* diamond-cubic Ge (space group Fd-3m), Al on Ge's site next to Al on Ge's site, net spin 1 μB at charge -1 and 0 μB at charge -2: HISS + one-dimensional multiphonon theory with HSE06 coupling (remark: the pair isn't bound at some charges; from an extrapolated curve; such values missed their lab check badly, and real capture can be far faster) direct multiphonon-emission cross section for valence-band hole capture at 300 K, q = -2 3.1e-15 cm²
* Sb$_{2}$Te$_{3}$, Te primary knock-on atom (PKA), tetradymite structure, recoil atom with 3 Sb bonds, 140-atom supercell at 0 K, r2SCAN+rVV10 equilibrium lattice, kicked along [-0.48 1 -0.52 -0.01], 46° off the nearest bond, line of flight 0.2 Å from the Te atom 4.3 Å ahead, one trajectory, recoil energy 14.3 eV: r2SCAN molecular dynamics displacement of the primary knock-on atom from its lattice site at 884.17 fs 4.04 angstrom